- rutile SnO2, N replacing O (NO), charge +2, spin 1/2, about C1 symmetry, nucleus: Sn with 6 O at 2.01 to 2.20 Å, 2.93 Å from the atom with the most spin: r²SCAN on HSE06 geometries (remark: this charge is never the stable one; the isotropic part lacks core polarization) a_iso(¹¹⁹Sn) -239 MHz, anisotropic part (A∥ − a)/2 of the ¹¹⁹Sn hyperfine interaction -17.9 MHz